First-principles data

| crystal | case | functional | remark | ¹⁷O quadrupole coupling C_Q (eQV_zz/h) [MHz] |
|---|---|---|---|---|
| low-density amorphous InGaZnO₄ (4.75 g/cm³) | O atom (bonded to 1 Ga and 2 Zn; 2.93 Å from the defect) at an O vacancy (charge +2; the missing O was bonded to 2 In and 1 Ga; nearest metals In at 2.1 Å, In at 2.3 Å, Ga at 2.7 Å, Ga at 3.3 Å and Ga at 3.9 Å) | LAK on r²SCAN geometries | such values missed their lab check; a learned potential made the glass | 4.03 |